First-principles data

* CH3C(C)CHC(C)CH3(a) → CH3C(C)CHC(C)CH2(a) + H(a) on the Ru(0001) surface with a preadsorbed oxygen density of 3.9 atoms/nm², supercell area of 1.02 nm²: optB88-vdW//rev-vdW-DF2 (remark: not checked against measurements) energy of reaction with all species adsorbed separately 0.63 eV
* the reaction NH3* + F* → NH2* + HF* on Mo(110): optB88-vdW//rev-vdW-DF2 (remark: not checked against measurements) energy of reaction with all species adsorbed separately 0.91 eV
* CH3C(CH)(CH3)NH2(ads) → CH3C(C)(CH3)NH2(ads) + H(ads) on the Co(0001) surface: optB88-vdW//rev-vdW-DF2 (remark: not checked against measurements) energy of reaction with all species adsorbed separately -0.23 eV
* the reaction CH3CH2OH* + F* → CH3CH2O* + HF* on Ir(111): optB88-vdW//rev-vdW-DF2 (remark: not checked against measurements) energy of reaction with all species adsorbed separately 0.22 eV
* amorphous MoO3, OH coverage 4.1 nm⁻² (native MoOx model), reaction [C6H6N]* + MoCl5 → Cl* + [C6H6N]MoCl4 at a full inhibitor layer of aniline (bound by aniline + OH* → C6H6N* + H2O; 2.7 per nm²), surface cell area 1.46 nm²: rev-vdW-DF2//r2SCAN+rVV10 (remark: not checked against measurements; one patch of a glass that a learned potential made) ΔEr for forming the adsorbed products from the non-interacting reactants 0.12 eV
* CHCHO(ads) → C2H2(ads) + O(ads) on the Rh(111) surface: RPBE//rev-vdW-DF2 (remark: not checked against measurements) energy of reaction with all species adsorbed separately -0.14 eV
* CH3C(CH2)NH2(ads) → CH2C(CH2)NH2(ads) + H(ads) on the Cu(111) surface: r2SCAN+rVV10//rev-vdW-DF2 (remark: not checked against measurements) energy of reaction with all species adsorbed separately 0.11 eV
* the reaction CH3C(CH2)CH2* + O* → CH3C(CH)CH2* + OH* on W(110): r2SCAN+rVV10//rev-vdW-DF2 (remark: not checked against measurements) energy of reaction with all species adsorbed separately 0.84 eV